monoclinic Ba8BiP4 [C2/m] | r²SCAN+rVV10 | density of states at the Fermi level: 0.18 per eV per atom
PmPo [Fm-3m] | r²SCAN+rVV10 | density of states at the Fermi level: 0.63 per eV per atom
tetragonal YNi4Ga8 [I4/mmm] | r2SCAN | density of states at the Fermi level: 0.32 per eV per atom
orthorhombic CuPtSnS4 [Imma] | r2SCAN | density of states at the Fermi level: 0.35 per eV per atom
Li2Ag2Cl5 [Ima2] | r2SCAN | density of states at the Fermi level: 0.49 per eV per atom
tetragonal Cu5Zn4Al [P4/mmm] | r2SCAN | density of states at the Fermi level: 0.22 per eV per atom
Y2Pd3 [Cmce] | r2SCAN | density of states at the Fermi level: 0.49 per eV per atom
hexagonal Zr6SnBi2 [P-62m] | r2SCAN | density of states at the Fermi level: 0.27 per eV per atom
Ca3Pt7Au2 [R-3m] | r2SCAN | density of states at the Fermi level: 0.62 per eV per atom
tetragonal Sr2GeN2 [P4_2/mbc] | r2SCAN | density of states at the Fermi level: 0.031 per eV per atom
monoclinic Pd2PtSb4 [C2/m] | r2SCAN | density of states at the Fermi level: 0.35 per eV per atom
BaAu11In [C2/m] | r2SCAN | density of states at the Fermi level: 0.28 per eV per atom
tetragonal Co2Pd2AsP [P4mm] | r2SCAN | density of states at the Fermi level: 0.21 per eV per atom
Sc3Cu4Sn2Si2 [Immm] | r2SCAN | density of states at the Fermi level: 0.19 per eV per atom
Zr4C2SbTe [P-6m2] | r2SCAN | density of states at the Fermi level: 0.38 per eV per atom
CoSnSe3 [P21/m] | r²SCAN+rVV10 | density of states at the Fermi level: 0.32 per eV per atom
Y3Fe7Co2 [R-3m] | r2SCAN | density of states at the Fermi level: 0.55 per eV per atom
monoclinic Ca3NiCu [P2_1/m] | r2SCAN | density of states at the Fermi level: 0.59 per eV per atom
MgZn7 [Fm-3m] | r2SCAN | density of states at the Fermi level: 0.29 per eV per atom
tetragonal Y3Fe4B4C3 [I4/mmm] | r2SCAN | density of states at the Fermi level: 0.29 per eV per atom
orthorhombic AgAu4Ga [Imma] | r2SCAN | density of states at the Fermi level: 0.29 per eV per atom
Sc4VRu5 [P4/mmm] | r2SCAN | density of states at the Fermi level: 0.51 per eV per atom
orthorhombic Zr4TiZn [Cmmm] | r2SCAN | density of states at the Fermi level: 0.84 per eV per atom
trigonal Mg6Pt2Ag [P-3m1] | r2SCAN | density of states at the Fermi level: 0.35 per eV per atom
BaAg4Zn2 [I4/mmm] | r2SCAN | density of states at the Fermi level: 0.30 per eV per atom
monoclinic NiCo2Te4 [C2/m] | r2SCAN | density of states at the Fermi level: 0.36 per eV per atom
tetragonal YFeGe3 [I4mm] | r2SCAN | density of states at the Fermi level: 0.41 per eV per atom
rhombohedral IrPt2Cu [R-3m] | r2SCAN | density of states at the Fermi level: 0.99 per eV per atom
LaPd2As2 [P4/nmm] | r2SCAN | density of states at the Fermi level: 0.32 per eV per atom
GdRu4Sn6 [I-42m] | r2SCAN | density of states at the Fermi level: 0.58 per eV per atom
tetragonal TiNi14Ga [P4/mmm] | r2SCAN | density of states at the Fermi level: 1.09 per eV per atom
TaNbGaC [P63mc] | r2SCAN | density of states at the Fermi level: 0.40 per eV per atom